First-principles data

- CoNi2Pd (space group C2/m), ε = +2% along [100], all other strain components zero: PET-OMat-S (machine-learned potential) strain-induced change in total energy 4.616 meV per atom, uniaxial stress (tension positive) 6.031 GPa
- MoSSe, freestanding sheet, strained -1% along both in-plane axes: Stillinger-Weber (force field) strain-induced change in total energy 2.479 meV per atom, avg. in-plane σ2D (tension > 0) -1.351 N/m